Simulation summary

Task: estimate the r2SCAN+rVV10 result for the reaction Ge-Ge + HCl → Ge-Cl + H-Ge of one molecule with one Ge-Ge bond in amorphous GeSe (at one 2.5 Å bond picked as typical, with the attacked Ge bonded to 3 Se and 1 Ge, and the leaving Ge to 4 Ge at angles of 82°, 107° and 112° to the bond, in the product) (remark: a learned potential made the glass).
Answer: distance from the attacked Ge to the leaving Ge 3.86 Å, distance from the attacked Ge to the molecule's Cl 2.15 Å, distance from the molecule's Cl to the transferred H 4.63 Å and distance from the leaving Ge to the transferred H 1.55 Å

Task: estimate the HISS + one-dimensional multiphonon theory with HSE06 coupling result for Si-site Mn in 3C-SiC (spin magnetic moments of 3 and 4 μB in charge states 0 and -1, respectively) (remark: the carrier changes its orbital on the way; from an extrapolated curve; such values missed their lab check badly, and real capture can be far faster).
Answer: direct multiphonon capture cross-section at 300 K (electron capture at charge 0) 1.9e-17 cm²

Q: What does r2SCAN with HSE06 band edges give for a Fe interstitial defect in ordered ZnSe$_{0.25}$S$_{0.75}$ (P$\bar{4}$3m) (atomically ordered alloy) (remark: a lower state may be missing; such peaks were too low in GaN)?
A: The emission peak if radiative (electron capture at charge +2) is 1.48 eV.

Task: estimate the r2SCAN meta-GGA result for Ga-site Ca next to Ga-site Ge in beta-Ga$_2$O$_3$ (C2/m) (charge 0, on the Ga site with 6 O at 1.94 to 2.07 Å and the Ga site with 4 O at 1.84 to 1.87 Å, atom: O with 1 Ge at 1.73 Å, 1 Ga at 1.84 Å and 1 Ca at 2.21 Å, 1.7 Å from the defect).
Answer: Bader charge of O (ground state) -1.32 e and change in the Bader charge of O (from the perfect crystal) -0.02 e

Task: estimate the r2SCAN molecular dynamics result for the recoil ejection of SiO from the surface of H-capped Si$_{0.5}$Ge$_{0.5}$(100)-(2×1) surface (one H per dimer atom) to which 13.1 O per nm² have been added (SiO with its shared ligands kicked outward normal to the surface, its Si bonded to 3 surface O atoms and its O atoms making 1 bonds to surface Si, Si 4.83 Å under the uppermost atom, 1.22 nm², 0 K, one run at 22.4 eV recoil).
Answer: kinetic energy of the SiO along the normal (at 224.56 fs) 0.53 eV

Q: What does r2SCAN+rVV10 give for the band of the Hf-O stretch of O bonded to Hf and La (mixed with the motion of the slab's own bonds; one mode per cell) at the reacting site after the step La-O-H* + Hf(NMe2)4 → La-O-Hf(NMe2)3* + HNMe2 (earlier: LaCp3 binds at O-H and loses Cp as CpH, then H2O replaces the grafted group's Cp with OH, releasing CpH (twice)) on hydroxylated (101) face of α-cristobalite SiO$_2$ with 4.9 OH nm⁻² present as single silanols (cell covering 1.6 square nanometres) (remark: not checked against measurements; other bonds also changed, which the equation doesn't show; the product may have lower forms; less sure, as it couples to atoms that were held)?
A: The infrared intensity (per cell, field normal to the surface) is 140 km/mol.

Task: estimate the r2SCAN meta-GGA result for an H atom (of a hydroxyl; nearest O at 0.996 and 1.51 Å; its O has Zn at 1.93 Å (which has 5 O), In at 2.08 Å (6 O)) at interstitial H (charge +1; as a hydroxyl; nearest metals In at 2.6 Å, In at 2.6 Å, Zn at 2.7 Å, In at 2.8 Å and In at 3.3 Å) in amorphous mixed oxide of indium, gallium and zinc in the atomic proportions 10:1:1 (remark: such values missed their lab check, which had only other elements; a learned potential made the glass).
Answer: quadrupole coupling C_Q of ²H 0.192 MHz and field-gradient asymmetry η 0.08

Q: What does r2SCAN+rVV10 give for a C atom (bonded to H, 2 C and Ir; C-C 1.43 to 1.51 Å, C-Ir 2.18 Å; one of 4 alike) of intact adsorbed (1,3-cyclohexadiene)(methylcyclopentadienyl)iridium on Ir(111), with a quarter layer of O in fcc hollows (2×2) (coverage 0.98 per nm²) (remark: partly dissociated, with a bond stretched by over 18%; a bond of the surface opens)?
A: The bond length C-H is 1.09 Å and the height above the adsorbate-free surface's top heavy atom is 2.3 Å.

Q: What does rev-vdW-DF2//r2SCAN+rVV10 give for the reaction H2O(g) → OH* + H* (dissociative adsorption; OH goes to the Al atom and H to the N atom) at two top atoms that face each other across a trough (bare Al and bare N) on clean (10$\bar{1}$0) surface of AlN (cell cross-section 1.23 nm² parallel to the surface) (remark: not checked against measurements)?
A: The reaction energy (from the separated reactants to the product) is -2.66 eV.

Q: What does r2SCAN+rVV10 give for antipolar orthorhombic HfO$_2$ (space group Pbca) in which lanthanum substitutes for 3.12% of the cations and hydrogen for 1.56% of the anions (stress-free, Hf$_{31}$LaO$_{63}$H SQS supercell, one configuration)?
A: The effective coordination number of H is 2.9 and the mean bond length of H is 2.090 Å.

Q: What does RPBE on rescaled r2SCAN geometries give for a P interstitial defect in TaN (P$\bar{6}$2m) (P kicks out one N and occupies its site, P2 partial pressure of 1 bar, neglecting compound formation) (remark: not checked against measurements; the small cell strains the interstitial, raising its energy)?
A: The log10 of the solubility in P atoms per host atom (100 °C) is -57.3, the log10 of the solubility in P atoms per host atom (400 °C) is -33.9 and the log10 of the solubility in P atoms per host atom (800 °C) is -23.0.

Task: estimate the r2SCAN meta-GGA result for (100) cleavage with Mg replacing Cu atoms at the fracture plane in Cu (Fm$\bar{3}$m) (1 Mg per 4 primitive in-plane unit cells (planar density 3.92 × 10¹⁴ cm⁻²), electrically neutral cell, fracture plane between layers initially 1.79 Å apart).
Answer: traction (at a rigid opening of 2.2 Å) 4.61 GPa

Q: What does transition-state theory on PBEsol give for one Cr adatom at the A step of Ru(0001), the step with a square microfacet (remark: the same calculation in r2SCAN+rVV10 missed its lab check on barriers; functionals disagree on its spin)?
A: The rate per path of descending the step by a hop (25 °C) is 110 s⁻¹, the rate per path of descending the step by a hop (100 °C) is 18000 s⁻¹, the rate per path of descending the step by a hop (250 °C) is 5.7e+06 s⁻¹ and the rate per path of descending the step by a hop (400 °C) is 1.4e+08 s⁻¹.

Q: What does RPBE on r2SCAN geometries give for substitutional Hf on the Ru site in amorphous Ru$_{37}$Ta$_{37}$N$_{26}$ (site-averaged) (remark: not checked against measurements; a learned potential made the glass; some hops end in hardly any well; only 1 site gave a value; sites were chosen for an easy hop of the host's atom)?
A: The barrier to hop into a neighbouring Ru vacancy is 0.48 eV.

Task: estimate the r2SCAN-D4//ωB97X-D3(BJ) result for the gas-phase dissociative ionization e⁻ + HfBr(NMe2) → HfBr + NMe2⁺ (rearranged) + 2 e⁻ (remark: not checked against measurements; the spin-orbit correction may lower a closed shell slightly too much).
Answer: thermochemical threshold energy at 0 K 10.09 eV

Task: estimate the r2SCAN ΔSCF on r2SCAN+rVV10 geometries result for a C atom (in C10H14InO4; bonded to 3 H and C; one of 4 alike) of the adsorbed product of the step O-H* + In(acac)3 → O-In(acac)2* + Hacac on hydroxylated wurtzite ZnO(0001), with 5.6 bridging OH per nm² (coverage 0.92 per nm²) (remark: its lab check passed, but had no case like this; the slab has an unscreened polarization field; the slab's own field lowers the top's lines by roughly 0.2 eV against the substrate's; the product may have lower forms).
Answer: core-level C 1s binding energy (from the vacuum level of the adsorbate-free surface, calibrated to one measured line) 289.05 eV

Task: estimate the PBE0-D3(BJ)//ωB97X-D3(BJ) result for the gas-phase abstraction Rh(EtCp)(CO)2 + Cl → Rh(cyclo[C(CHCH3)CHCHCHCH])(CO)2 + HCl (remark: the same calculation in ωB97M-V missed its lab check on transition metals' reaction enthalpies).
Answer: reaction enthalpy at 298 K -72.7 kJ/mol

Task: estimate the DFT (PBEsol) result for phosphorus at the coherent Ir(111)//Ru(0001) interphase boundary (1 solute per 0.77 nm², 1:1 surface unit cell match, twist angle 0°, Ru strain 0.5% and 0.5%) (remark: the same calculation in r2SCAN missed its lab check; an idealized interface, with no sites tried inside the Ru; the conductor would break within itself first).
Answer: Rice-Wang change in the work of separation per solute atom (negative if embrittling) (solute on the Ir fracture surface) -3.24 eV

Task: estimate the HSE06 hybrid DFT result for the F_O defect in a-Ga-Zn-O (Ga/Zn = 1/1) (7-site average, replaced O surrounded by 2 Ga and 1 Zn) (remark: a learned potential made the glass; not checked against measurements).
Answer: Fermi level, counted upwards from the conduction band minimum, at which the ion takes two electrons and parts into a neutral O vacancy and a distant ion (charge +1) 0.04 eV

Q: What does ωB97X-D3(BJ) give for Rh(Me-amd)(CO)$_2$(g) + F(g) → Rh(CH$_3$NC(CH$_2$)NCH$_3$)(CO)$_2$(g) + HF(g) (Me-amd: N,N'-dimethylacetamidinate)?
A: The C-H distance (reacting bond in the first reactant) is 1.10 Å, the C-H Mayer bond order (reacting bond in the first reactant) is 0.94, the Hirshfeld charge on the Rh in the first reactant is 0.22 e and the Hirshfeld charge on the C at the reaction site in the first reactant is -0.10 e.

Q: What does optB86b-vdW on r2SCAN geometries give for Pd diffusing interstitially in RuSi (Pm$\bar{3}$m) (remark: not checked against measurements)?
A: The migration barrier (in all three dimensions) is 0.57 eV, the solution energy at the highest saddle (against bulk Pd) is 7.44 eV, the energy of the true interstitial above the lowest form, where it takes a host atom's site is 0.56 eV and the migration barrier as a true interstitial, never resting on a host atom's site is 0.01 eV.

Q: What does rev-vdW-DF2 give for atomic H adsorbed on Al/Rh-terminated RhAl(110) precovered with 13.8 F per nm² (1.01 nm² cell) (remark: the surface itself rearranges; an adsorbed state may be short-lived; the layer has a lower arrangement that the search missed; may include a further rebuilding of the surface; the layer is metastable)?
A: The net Bader charge on the adsorbate is -0.37 e, the work function change on adsorption is -0.05 eV and the highest harmonic wavenumber of the adsorbate is 1438 cm-1.

Q: What does CCSD(T)//ωB97X-D3(BJ) give for the gas-phase ion-pair formation e⁻ + SiCl3(OiPr) → SiCl2(OiPr)⁺ + Cl⁻ + e⁻ (remark: not checked against measurements)?
A: The thermochemical threshold energy at 0 K is 8.34 eV.

Q: What does DFT (PBEsol) give for P diffusion along the Σ9 (114)[1$\bar{1}$0] symmetric tilt grain boundary in bcc Mo (remark: the same calculation in r2SCAN missed its lab check)?
A: The segregation energy from its most stable site in bulk Mo (negative if bound) is -1.97 eV.